Calculated properties

DFT-PBEsol predicts that SrAg2S2 (No. 139) (remark: doubtful) has an orientationally averaged effective hole mass (harmonic average) of 0.573 m_0.
r2SCAN+rVV10 predicts that SrPbBr3Cl (No. 25) (remark: doubtful) has an orientationally averaged effective hole mass (harmonic average) of 1.213 m_0.
MGGAC gives LaPtI (No. 164) (remark: doubtful) an orientationally averaged effective hole mass (harmonic average) of 0.929 m_0.
DFT (r2SCAN) predicts that BaLuO2Cl (No. 99) (remark: doubtful) has an orientationally averaged effective hole mass (harmonic average) of 1.857 m_0.
r2SCAN+D3(BJ)-ATM predicts that MgP2O6 (P-31m) has an orientationally averaged effective hole mass (harmonic average) of 2.642 m_0.
HISS gives CsKPdI2Cl2 (P2/m) an orientationally averaged effective hole mass (harmonic average) of 1.229 m_0, an arithmetic mean of the Voigt and Reuss shear moduli of 5.61 GPa, a modulus of elasticity (Hill average) of 14.12 GPa, a highest zone-center phonon frequency of the computed cell of 322.9 cm-1, a Poisson's ratio (Voigt–Reuss–Hill average) of 0.258 and an aggregate compressional wave velocity VP of 2.147 km/s.
DFT (r2SCAN) gives ordered Mg0.5Cd0.5O (No. 59) an orientationally averaged effective hole mass (harmonic average) of 1.287 m_0.
DFT (r2SCAN) gives InGa3AlAs2Sb3 (No. 8) an orientationally averaged effective hole mass (harmonic average) of 0.089 m_0, a highest zone-center phonon frequency of the computed cell of 326.6 cm-1 and a mixing energy relative to Ga4AlAs2Sb3 and In4AlAs2Sb3 in the Cm structure of 13.57 meV/atom.
WC gives MgZnCd2Te4 (No. 6) an orientationally averaged effective hole mass (harmonic average) of 0.237 m_0.
HISS predicts that Ba2Cu2HfSeS4 (No. 12) has an orientationally averaged effective hole mass (harmonic average) of 0.560 m_0 and a mixing energy relative to Ba2Cu2HfS5 and Ba2Cu2HfSe5 in the C2/m structure of 9.833 meV/atom.
MGGAC gives BaSbO3 (No. 148) (remark: doubtful) an orientationally averaged effective hole mass (harmonic average) of 0.706 m_0.
DFT-PBEsol gives LaSnSbS6 (No. 149) an orientationally averaged effective hole mass (harmonic average) of 1.390 m_0, an arithmetic mean of the Voigt and Reuss shear moduli of 19.02 GPa, a modulus of elasticity (Hill average) of 51.85 GPa, an elastic modulus C11 of 101.5 GPa and an elastic modulus C12 of 60.83 GPa.
rMS-RPBEl predicts that In3Al4P4As3 (R3m) has an orientationally averaged effective hole mass (harmonic average) of 0.239 m_0.
DFT (r2SCAN) gives GaAl2B2As5 (R3m) an orientationally averaged effective hole mass (harmonic average) of 0.225 m_0.
r2SCAN+SOC predicts that BaMgS2 (No. 59) has an orientationally averaged effective hole mass (harmonic average) of 0.632 m_0.
DFT (r2SCAN) predicts that CaZr2SeO8 (No. 65) has an orientationally averaged effective hole mass (harmonic average) of 2.611 m_0.